BN (space group F$\bar{4}$3m), Co$_{\mathrm{B}}$ defect, charge 0, spin 1, about Cs symmetry, nucleus: Co with 4 N at 1.77 to 1.79 Å, part of the defect and with the most spin by DD-PBE0 on HSE06 geometries (remark: transition-metal guests' couplings missed their lab check; the orbital term is left out, and may be large) → ⁵⁹Co Fermi contact coupling constant -90.8 MHz, anisotropic ⁵⁹Co hyperfine parameter b (A∥ = a + 2b) 54.7 MHz
tetragonal SrTiO3 (space group I4/mcm), Co on Ti's site, charge +1, spin 1, about C1 symmetry, nucleus: Co with 6 O at 1.75 to 1.99 Å, part of the defect and with the most spin by r²SCAN on HSE06 geometries (remark: transition-metal guests' couplings missed their lab check; a lower, rearranged state exists; some of the distortion may be the host's own; the orbital term is left out, and may be large; in a test radical the isotropic part was over 25% off the all-electron value) → ⁵⁹Co Fermi contact coupling constant -88.6 MHz, anisotropic ⁵⁹Co hyperfine parameter b (A∥ = a + 2b) 59.1 MHz
Si, nearest-neighbor Co$_{\mathrm{i}}$–Zn$_{\mathrm{Si}}$ pair, charge 0, spin 1/2, about Cs symmetry, nucleus: Co with 1 Zn at 2.40 Å and 9 Si at 2.46 to 2.84 Å, part of the defect and with the most spin by PBEsol on HSE06 geometries (remark: transition-metal guests' couplings missed their lab check; the ground state is unsure; may be spin-contaminated; the orbital term is left out, and may be large) → ⁵⁹Co Fermi contact coupling constant -132 MHz, anisotropic ⁵⁹Co hyperfine parameter b (A∥ = a + 2b) -50.7 MHz
α-Al2O3 (space group R-3c), Co on Al's site, charge -1, spin 3/2, about C3 symmetry, nucleus: Co with 6 O at 1.97 to 2.14 Å, part of the defect and with the most spin by HSE06 (remark: transition-metal guests' couplings missed their lab check; the orbital term is left out, and may be large) → ⁵⁹Co Fermi contact coupling constant -161 MHz, anisotropic ⁵⁹Co hyperfine parameter b (A∥ = a + 2b) 24.1 MHz